| Formula | System | Method | Remark | Electric quadrupole interaction constant C_Q(⁶⁷Zn) [MHz] | η (EFG) |
|---|---|---|---|---|---|
| a-InGaZnO4 model prepared by cooling at 3 K/ps | Zn atom (bonded to 4 O; 3.81 Å from the defect) at an O vacancy holding one H (charge +1; as H on metal; the missing O was bonded to 1 In and 2 Ga; nearest metals Ga at 1.5 Å, Ga at 2.0 Å, In at 2.5 Å, In at 3.2 Å and Ga at 3.6 Å) | DFT (r2SCAN) | such values missed their lab check; a learned potential made the glass; includes a lasting rearrangement of the glass; the sign means little, as η is near 1 | 22.2 | 0.92 |